Calculated properties

| Formula | Theory | Remark | Reaction energy (each species adsorbed separately) [eV] |
|---|---|---|---|
| HCHO* → CH2* + O* on the Si-terminated Mo5Si3(110) surface | RPBE//rev-vdW-DF2 | not checked against measurements | -1.13 |